Simulation summary

Task: estimate the harmonic transition-state theory on r2SCAN+rVV10//rev-vdW-DF2 result for the elementary step Ir(CH2CHCH2)3* → Ir(CH2CHCH2)2* + CH2CHCH2* over Ir(111) in the presence of 3.7 preadsorbed NH species per nm² (1.61 nm² cell) (remark: the same calculation in rev-vdW-DF2 missed its lab check on clean surfaces' barriers; the layer rearranges into a lower form than its reference; counts from the reactant's rearranged layer; the top may be too high, as its layer is in a higher form than the reactant's; the search may have missed a lower arrangement of the layer; DFT didn't follow the whole path; the saddle is mainly another motion than the bond's breaking; may be too fast, as any rise to the separated fragments isn't counted).
Answer: lg(k_fwd/s⁻¹) at 200 °C 4.2, lg(k_fwd/s⁻¹) at 300 °C 5.8 and lg(k_fwd/s⁻¹) at 400 °C 7.0

Q: What does harmonic transition-state theory on RPBE//rev-vdW-DF2 give for the bond-breaking step NH3* → NH2* + H* on fluorine-precovered ruthenium (0001), 11.8 F nm⁻² (1.02 nm² cell) (remark: the barrier may be too high, as the path starts above the reactants' lowest state)?
A: The lg(k_fwd/s⁻¹) at 200 °C is -15.0, the lg(k_fwd/s⁻¹) at 300 °C is -10.2, the lg(k_fwd/s⁻¹) at 400 °C is -6.8, the 300 °C reverse rate constant per site at unit coverages, log10(k/s⁻¹) is 5.7 and the log10(reaction probability per collision from the gas) at 300 °C, site blocking by the layer ignored is -15.1.

Q: What does harmonic transition-state theory on optB88-vdW//rev-vdW-DF2 give for the elementary step cyclo[C(CHO)CHCHCHCH]* + O* -> cyclo[C(CO)CHCHCHCH]* + OH* on the Rh(100) surface (remark: the same calculation in rev-vdW-DF2 missed its lab check on barriers)?
A: The log10 k_fwd (s⁻¹ per site, unit coverages) at 200 °C is 3.6, the log10 k_fwd (s⁻¹ per site, unit coverages) at 300 °C is 5.1, the log10 k_fwd (s⁻¹ per site, unit coverages) at 400 °C is 6.2 and the 300 °C reverse rate constant per site at unit coverages, log10(k/s⁻¹) is 5.1.

Task: estimate the harmonic transition-state theory on RPBE//rev-vdW-DF2 result for the surface reaction CH3CH(CH3)OH_ads → CH3C(CH3)OH_ads + H_ads on Mo(110) with 1.7 × 10¹⁴ cm⁻² of preadsorbed C6H6 (1.75 nm² cell) (remark: may be too fast, as any rise to the separated fragments isn't counted; the reactant is unbound in this method, so this means little).
Answer: lg(k_fwd/s⁻¹) at 200 °C 2.6, lg(k_fwd/s⁻¹) at 300 °C 4.3 and lg(k_fwd/s⁻¹) at 400 °C 5.6